PBE hop and exchange barriers with kinetic Monte Carlo predicts that Al deposited on Al(100) at 280 K at a rate of 0.5 ML/s has a fraction of atoms exchanged into the seed layer of 0.0 %.
PBE hop and exchange barriers with kinetic Monte Carlo predicts that the Au overlayer formed on −2%-strained Pd(100) at T = 330 K and F = 0.5 ML s⁻¹ has a fraction of atoms exchanged into the seed layer of 0.0 %.
PBE hop and exchange barriers with kinetic Monte Carlo predicts that Pd on Rh(100) (substrate temperature 425 K, deposition rate 0.5 ML/s) has a fraction of atoms exchanged into the seed layer of 0.0 %.
PBE hop and exchange barriers with kinetic Monte Carlo gives Rh on Rh(100), at 700 K and 10 ML/s a fraction of atoms exchanged into the seed layer of 0.0 %.
PBE hop and exchange barriers with kinetic Monte Carlo predicts that Cu deposited on Cu(100) at 270 K at a rate of 0.001 ML/s has a fraction of atoms exchanged into the seed layer of 0.0 %.